Simulation summary

## gaseous [Y(NCO)3]2
PBE0-D3(BJ) results
shortest Y-N distance (centre to ligand): 2.132 Å
longest Y-N distance (centre to ligand): 2.281 Å
intrinsic atomic orbital charge on the central Y: 1.49 e
Bader charge on the central Y: 2.29 e
distance between the two central atoms: 5.681 Å

## gaseous Y(iPr-fmd)2⁺, singlet, cation of: bis(N,N'-diisopropylformamidinato)yttrium
ωB97X-D3(BJ) results
shortest Y-N distance (center to ligand): 2.238 Å
longest Y-N distance (center to ligand): 2.243 Å
smallest N-Y-N angle: 62 degrees
largest N-Y-N angle: 139 degrees

## gaseous [Y(NEtMe)3]2
PBE0-D3(BJ) results
shortest Y-N distance (centre to ligand): 2.146 Å
longest Y-N distance (centre to ligand): 2.398 Å
intrinsic atomic orbital charge on the central Y: 1.21 e
Bader charge on the central Y: 2.09 e
distance between the two central atoms: 3.519 Å